Computed values

Formula  System  Theory  Remark  ¹⁷O quadrupole coupling constant (C_Q) [MHz]
a-InGaZnO₄ (low density, 5.53 g/cc)  O atom (bonded to 1 In and 2 Zn; 3.52 Å from the defect) at interstitial H (charge -1; as a hydroxyl; nearest metals Zn at 2.4 Å, Zn at 2.5 Å, Zn at 2.7 Å, In at 3.2 Å and Ga at 3.3 Å)  HSE06 on r²SCAN geometries  such values missed their lab check; a learned potential made the glass; it may ionize in a larger cell; metals trap two of the electrons, and in HSE06 such forms are almost never as stable as charge +1; includes a lasting rearrangement of the glass  5.80